First-principles data

When VCaSrO<sub>4</sub> (space group I4mm) is calculated with DFT (PBEsol), the total magnetic moment per atom is 0.12 μ_B/atom. We ran GLLB-SC on 4H-silicon carbide (biaxial ε<sub>∥</sub> = +1%, (0001) plane) and found that its theoretical smallest direct gap is 4.745 eV. In the lab, unstrained SiC (cubic, F-43m) shows a smallest direct gap of 6.0 eV (300 K). We ran DFT (PBE) on Sn<sub>2</sub>CuAg<sub>5</sub> (space group Pm) and found that its shortest bond length from Sn to its first coordination sphere is 2.878 Å and its d<sub>max</sub> from Sn to its first coordination shell is 3.090 Å. We ran DFT (PBE) on Co<sub>6</sub>V<sub>4</sub>BGe<sub>6</sub> (space group P-31m) and found that its max. atomic spin moment m<sub>s</sub> is 0.890 μB. When In3Ga2AlSb6 (space group C222) is calculated with mBJ, the theoretical smallest direct gap is 0.601 eV. When Ge<sub>3</sub>Sn<sub>3</sub>N<sub>8</sub> (space group P-6) is calculated with DFT (PBE), the electron band mass is 0.15 m₀. We ran HSE06@PBE on a two-dimensional crystal of AlBAs<sub>2</sub> and found that its electron affinity is 3.25 eV. We ran r2SCAN meta-GGA on WTiO<sub>4</sub> (space group I-4m2) (biaxial ε<sub>∥</sub> = -0.75%, (001) plane) and found that its strain along the (001) plane normal is 0.319 %.